DFT results

| formula | space group | functional | ab-plane ρ × λ [10⁻¹⁶ Ω m²] | ρ0 × λ (∥ c) [10⁻¹⁶ Ω m²] |
|---|---|---|---|---|
| hcp lithium metal | #194 | DFT (PBEsol) | 9.792 | 9.413 |